Simulation summary

According to r2SCAN+rVV10, the reaction B-N + CH3OH → B-OCH3 + H-N of one molecule with one B-N bond in amorphous SiBCN with 8 at.% H (Si28B24N54C8H10 model) (at one 1.51 Å bond picked as typical, with the attacked B bonded to 2 N and 1 C, and the leaving N to 1 B and 2 Si at angles of 124° and 140° to the bond) (remark: this method missed its lab check on reaction energies; the glass is a bond-switching model; this glass's gap and easiest reactions may be those of defects; the attacked bond doesn't fully break) has a reaction Gibbs energy at 25 °C and 1 bar partial pressure of each gas of 0.73 eV, a reaction Gibbs energy at 400 °C and 1 bar partial pressure of each gas of 1.52 eV and a reaction Gibbs energy at 900 °C and 1 bar partial pressure of each gas of 2.53 eV. According to r2SCAN+rVV10, the reaction Si-CH3 + HBr → Si-Br + CH4 of one molecule with one Si-CH3 bond in low-k organosilicate glass (SiCOH) with a 1:1 CH3:Si ratio (Si22C22O33H66 supercell) (at one 1.84 Å bond picked as typical, with the attacked Si bonded to O at 1.63, O at 1.63, O at 1.63 and C at 1.84 Å, and the leaving C to 3 H and 1 Si at angles of 111°, 111° and 111° to the bond) (remark: this method missed its lab check on reaction energies; the glass is a bond-switching model) has a ΔrG at 25 °C and gas partial pressures of 1 bar each, with the by-product released as a gas of -0.92 eV, a ΔrG at 400 °C and gas partial pressures of 1 bar each, with the by-product released as a gas of -0.87 eV and a ΔrG at 900 °C and gas partial pressures of 1 bar each, with the by-product released as a gas of -0.78 eV. At the r2SCAN+rVV10 level, the reaction Si-O + HCl → Si-Cl + H-O of one molecule with one Si-O bond in a-Hf2Si2O5N2 (at one 1.62 Å bond picked as typical, with the attacked Si bonded to 4 O, and the leaving O to 1 Si and 2 Hf at angles of 125° and 126° to the bond) (remark: this method missed its lab check on reaction energies; a learned potential made the glass; other bonds change too; the search is unsure in glasses with a metal; the molecule falls apart with no barrier; the attacked bond doesn't fully break) shows a reaction Gibbs energy at 25 °C and 1 bar partial pressure of each gas of 3.15 eV, a reaction Gibbs energy at 400 °C and 1 bar partial pressure of each gas of 3.75 eV and a reaction Gibbs energy at 900 °C and 1 bar partial pressure of each gas of 4.52 eV. According to r2SCAN+rVV10, the reaction Se-Se + H2O → Se-OH + H-Se of one molecule with one Se-Se bond in a-As2Se3 (at one 2.46 Å bond picked for a low transition state, with the attacked Se bonded to 1 As and 1 Se, and the leaving Se to 1 As and 1 Se at an angle of 80° to the bond) (remark: this method missed its lab check on reaction energies; a learned potential made the glass) has a reaction Gibbs energy at 25 °C and 1 bar partial pressure of each gas of 1.43 eV, a reaction Gibbs energy at 400 °C and 1 bar partial pressure of each gas of 1.98 eV and a reaction Gibbs energy at 900 °C and 1 bar partial pressure of each gas of 2.66 eV. At the r2SCAN+rVV10 level, the reaction Mg-O + H2 → Mg-H + H-O of one molecule with one Mg-O bond in a-MgSiO3 (at one 2.01 Å bond picked for a low transition state, with the attacked Mg bonded to 4 O, and the leaving O to 1 Si and 3 Mg at angles of 88°, 91° and 122° to the bond) (remark: this method missed its lab check on reaction energies; a learned potential made the glass; other bonds change too; the search is unsure in glasses with a metal; includes a lasting rearrangement of the glass) shows a reaction Gibbs energy at 25 °C and 1 bar partial pressure of each gas of 1.66 eV. At the r2SCAN+rVV10 level, the reaction Si-N + HCl → Si-Cl + H-N of one molecule with one Si-N bond in Si52N56H16 supercell representing Si-rich amorphous SiN:H with 13 at% H (at one 1.76 Å bond picked for a low product, with the attacked Si bonded to 1 H, 2 N and 1 Si, and the leaving N to 3 Si at angles of 119° and 125° to the bond) (remark: this method missed its lab check on reaction energies; the glass is a bond-switching model) shows a reaction Gibbs energy at 25 °C and 1 bar partial pressure of each gas of -0.37 eV, a reaction Gibbs energy at 400 °C and 1 bar partial pressure of each gas of 0.22 eV and a reaction Gibbs energy at 900 °C and 1 bar partial pressure of each gas of 0.97 eV. According to r2SCAN+rVV10, the reaction Zn-O + HF → Zn-F + H-O of one molecule with one Zn-O bond in a-ZnSnO3 (at one 2 Å bond picked for a low transition state and for a low product, with the attacked Zn bonded to 4 O, and the leaving O to 1 Zn and 2 Sn at angles of 102° and 117° to the bond) (remark: this method missed its lab check on reaction energies; a learned potential made the glass; other bonds change too; the search is unsure in glasses with a metal; the molecule falls apart with no barrier; the attacked bond doesn't fully break; includes a lasting rearrangement of the glass) has a reaction Gibbs energy at 25 °C and 1 bar partial pressure of each gas of -1.19 eV, a reaction Gibbs energy at 400 °C and 1 bar partial pressure of each gas of -0.61 eV and a reaction Gibbs energy at 900 °C and 1 bar partial pressure of each gas of 0.14 eV. At the r2SCAN+rVV10 level, the reaction Na-O + H2 → Na-H + H-O of one molecule with one Na-O bond in amorphous Na2Si2O5 (at one 2.34 Å bond picked for a low transition state and for a low product, with the attacked Na bonded to 4 O, and the leaving O to 1 Si and 3 Na at angles of 101°, 104° and 135° to the bond) (remark: this method missed its lab check on reaction energies; a learned potential made the glass; other bonds change too; the search is unsure in glasses with a metal; the attacked bond doesn't fully break) shows a reaction Gibbs energy at 25 °C and 1 bar partial pressure of each gas of 1.00 eV, a reaction Gibbs energy at 400 °C and 1 bar partial pressure of each gas of 1.50 eV and a reaction Gibbs energy at 900 °C and 1 bar partial pressure of each gas of 2.16 eV.